- barium protactinium oxide (BaPa2O6) [P-3m1, trigonal]: r2SCAN shifted to the HSE06 gap refractive index in the long-wavelength limit 2.11, high-frequency relative permittivity 4.46, refractive index n (λ = 589 nm) 2.16, long-wavelength Δn 0.084, birefringence (λ = 589 nm) 0.083, Abbe no. 30
- Y5Mn2Bi [I4/mcm]: r2SCAN atomic volume 27.1 Å³ per atom
- tantalum vanadium oxide (TaVO4) [Cmmm, orthorhombic]: r2SCAN+U electron effective mass 0.84 m_e
- Pr-Cu-Al compound PrCuAl [P-62m, hexagonal]: r2SCAN Bader volume averaged over Pr sites 21.6 Å^3, Bader volume averaged over Cu sites 22.3 Å^3, Bader volume averaged over Al sites 18.6 Å^3